DFT results

## TaS2, sheet, two layers, parallel, S over Ta
LDA (VWN) results
N(E) within ~0.2 eV of EF: 0.743 states/eV per atom

## zirconium ditelluride, 2D sheet
r²SCAN results
N(E) within ~0.2 eV of EF: 0.286 states/eV per atom

## titanium diselenide, 2D sheet
PBE+D3(BJ) results
N(E) within ~0.2 eV of EF: 0.304 states/eV per atom

## InAuSe2, 2D sheet, parallel-stacked bilayer, Au on top of Se
PBE+D3 results
N(E) within ~0.2 eV of EF: 0.148 states/eV per atom